{"formula": "Ta (tantalum metal)", "sg": "Im-3m", "case": "free-standing 0.23 nm thick (110) film, 1-atom-thick layer", "xc": "DFT (r2SCAN)", "remark": "this method missed its lab check on elements' work functions", "workfunction ϕ [eV]": 4.83}
{"formula": "fully strained (unrelaxed in-plane) epitaxial Ag layer on W(110)", "case": "2-ML overlayer", "xc": "r2SCAN+rVV10", "electronic work function (EWF) [eV]": 4.32, "shortest adlayer–W(substrate) interatomic distance, first adlayer [Å]": 2.86, "Bader partial charge per atom in the first layer [e]": -0.12, "absolute Hirshfeld spin moment per atom of the top layer [μ_B]": 0.00, "top-layer d-band center, ε_d − E_F [eV]": -4.47}
{"formula": "PtSi (platinum monosilicide)", "sg": "Pnma", "case": "free-standing 0.84 nm thick (100) film, 12 atomic planes, both surfaces ending in Si 0.96 Å above the adjacent Pt plane as cut", "xc": "PBEsol on rescaled r2SCAN geometries", "remark": "this method missed its lab check on elements' work functions", "workfunction ϕ [eV]": 4.98}
{"formula": "H adlayer on the Mo(111) surface", "case": "supercell area of 1.2 nm²", "xc": "rev-vdW-DF2", "Φ at 0.8 adsorbates per nm² [eV]": 4.28, "Bader net charge per adsorbed species (mean) at 0.8/nm² [e]": -0.44, "Φ at 2.5 adsorbates per nm² [eV]": 4.30, "Bader net charge per adsorbed species (mean) at 2.5/nm² [e]": -0.44, "Φ at 5.8 adsorbates per nm² [eV]": 4.37, "Bader net charge per adsorbed species (mean) at 5.8/nm² [e]": -0.43}
{"formula": "O-adsorbed W(110) (θ = 7.1 O/nm², initially adsorbate-free surface)", "case": "0.85 nm² supercell", "xc": "rev-vdW-DF2//r2SCAN+rVV10", "remark": "r2SCAN+rVV10 missed its lab check on level shifts", "vacuum level relative to the Fermi level [eV]": 5.27, "work-function difference, modified minus unmodified surface [eV]": 0.28}
{"formula": "CHC on Ir(111)", "case": "supercell area of 1.03 nm²", "xc": "rev-vdW-DF2", "Φ at 1.0 adsorbates per nm² [eV]": 5.37, "Bader net charge per adsorbed species (mean) at 1.0/nm² [e]": -0.43, "Φ at 1.9 adsorbates per nm² [eV]": 5.01, "Bader net charge per adsorbed species (mean) at 1.9/nm² [e]": -0.46, "Φ at 2.9 adsorbates per nm² [eV]": 4.70, "Bader net charge per adsorbed species (mean) at 2.9/nm² [e]": -0.46}
{"formula": "pseudomorphic Re overlayer on single-layer WS2", "case": "1 monolayer", "xc": "r2SCAN+rVV10", "electronic work function (EWF) [eV]": 5.14, "shortest adlayer–S(substrate) interatomic distance, first adlayer [Å]": 2.29, "Bader partial charge per atom in the first layer [e]": 0.40, "absolute Hirshfeld spin moment per atom of the top layer [μ_B]": 0.00, "top-layer d-band center, ε_d − E_F [eV]": -1.13}
{"formula": "P adlayer on the Al-terminated θ-CuAl2(001) surface", "case": "supercell area of 1.46 nm²", "xc": "rev-vdW-DF2", "remark": "lies above a mixture of thinner and denser layers in rev-vdW-DF2", "Φ at 2.7 adsorbates per nm² [eV]": 5.05, "Bader net charge per adsorbed species (mean) at 2.7/nm² [e]": -1.81}
{"formula": "an adlayer of OH on Cu(111)", "case": "0.9 nm² cell", "xc": "rev-vdW-DF2", "Φ at 1.1 adsorbates per nm² [eV]": 4.58, "Bader net charge per adsorbed species (mean) at 1.1/nm² [e]": -0.58, "Φ at 4.4 adsorbates per nm² [eV]": 3.90, "Bader net charge per adsorbed species (mean) at 4.4/nm² [e]": -0.59, "Φ at 6.7 adsorbates per nm² [eV]": 4.01, "Bader net charge per adsorbed species (mean) at 6.7/nm² [e]": -0.58}
{"formula": "methylcyclopentadienyl (MeCp) adlayer on the (111) face of rhodium", "case": "supercell area of 1.57 nm²", "xc": "rev-vdW-DF2", "Φ at 2.5 adsorbates per nm² [eV]": 3.66, "Bader net charge per adsorbed species (mean) at 2.5/nm² [e]": -0.25, "Φ at 3.2 adsorbates per nm² [eV]": 3.72, "Bader net charge per adsorbed species (mean) at 3.2/nm² [e]": -0.25}
{"formula": "fully strained (unrelaxed in-plane) epitaxial Ag layer on Pt(110)", "case": "1 monolayer", "xc": "r2SCAN+rVV10", "remark": "the slab's magnetism may be an artefact", "electronic work function (EWF) [eV]": 4.41, "shortest adlayer–Pt(substrate) interatomic distance, first adlayer [Å]": 2.81, "Bader partial charge per atom in the first layer [e]": 0.18, "absolute Hirshfeld spin moment per atom of the top layer [μ_B]": 0.00, "top-layer d-band center, ε_d − E_F [eV]": -3.79}
{"formula": "Ru (ruthenium metal)", "sg": "P6_3/mmc", "case": "free-standing 0.43 nm thick (0001) film, 2 ML thick", "xc": "DFT (r2SCAN)", "remark": "this method missed its lab check on elements' work functions", "workfunction ϕ [eV]": 5.07}
{"formula": "CO adlayer on the N/Ti-terminated TiN(100) surface", "case": "supercell area of 1.07 nm²", "xc": "rev-vdW-DF2", "Φ at 7.5 adsorbates per nm² [eV]": 4.43, "Bader net charge per adsorbed species (mean) at 7.5/nm² [e]": -0.21, "Φ at 9.3 adsorbates per nm² [eV]": 4.57, "Bader net charge per adsorbed species (mean) at 9.3/nm² [e]": -0.21, "Φ at 11.2 adsorbates per nm² [eV]": 4.77, "Bader net charge per adsorbed species (mean) at 11.2/nm² [e]": -0.21}
{"formula": "CHC adlayer on the Si-terminated TaSi2(10-12) surface", "case": "supercell area of 1.53 nm²", "xc": "rev-vdW-DF2", "remark": "the surface itself rearranges; lies above a mixture of thinner and denser layers in rev-vdW-DF2", "Φ at 7.9 adsorbates per nm² [eV]": 3.77, "Bader net charge per adsorbed species (mean) at 7.9/nm² [e]": -1.90, "Φ at 9.8 adsorbates per nm² [eV]": 3.76, "Bader net charge per adsorbed species (mean) at 9.8/nm² [e]": -1.76, "Φ at 10.5 adsorbates per nm² [eV]": 3.61, "Bader net charge per adsorbed species (mean) at 10.5/nm² [e]": -1.70}
{"formula": "H-adsorbed Ni(111) (θ = 1.6 H/nm², initially adsorbate-free surface)", "case": "0.62 nm² supercell", "xc": "r2SCAN+rVV10", "remark": "this method missed its lab check on level shifts", "vacuum level relative to the Fermi level [eV]": 4.96, "work-function difference, modified minus unmodified surface [eV]": 0.02}
{"formula": "Br-adsorbed Al(110) (θ = 4.4 Br/nm², initially adsorbate-free surface)", "case": "0.90 nm² supercell", "xc": "r2SCAN+rVV10", "remark": "this method missed its lab check on level shifts", "vacuum level relative to the Fermi level [eV]": 5.00, "work-function difference, modified minus unmodified surface [eV]": 0.82}